r2SCAN+rVV10 run on bare (111)-oriented iridium surface, N atom (bonded to 2 N, and to Ir of the surface) of intact adsorbed benzotriazole, adsorbate coverage of 0.98 per nm² finished: shortest N–N bond length = 1.37 Å, longest N–N bond = 1.40 Å, interatomic distance of the N-Ir bond (adsorbate to substrate) = 2.17 Å, perpendicular height above the outermost heavy atom of the adsorbate-free substrate = 2.1 Å